Compound; Space group; Case; Method; Remark; Surface energy [J/m^2]
rhombohedral Cd4HgS4Se; R3m, #160; (11-20)-oriented surface, 4.2 Å film; N12; doubtful: it includes the strain energy of another functional's geometry; 0.20
tetragonal SrLa4Se5; I4/mmm, #139; (110)-oriented surface, 6.0 Å film; PBEsol; -; 0.54
tetragonal SrMg2PtGe; I4mm, #107; (100)-oriented surface, 6.6 Å film; optB86b-vdW; doubtful: it includes the strain energy of another functional's geometry; 1.15
YCuSi; P63/mmc; (11-20) surface, 6.1 Å film; HSE06; doubtful: it includes the strain energy of another functional's geometry; 1.74
orthorhombic In2Ga3AsSb4; Imm2, #44; (100)-oriented surface, 8.7 Å film; r2SCAN+SOC; doubtful: it includes the strain energy of another functional's geometry; 0.48
LiSeAsS; Cm; (010) surface, 13.2 Å film; LDA; doubtful: it includes the strain energy of another functional's geometry; 0.31
orthorhombic In3AsSSe2; Pmn21, #31; (100)-oriented surface, 8.2 Å film; BEEF-vdW; doubtful: it includes the strain energy of another functional's geometry; 0.34
RbLiPbCl6; P312; (11-20) surface, 6.6 Å film; PBEsol; -; 0.08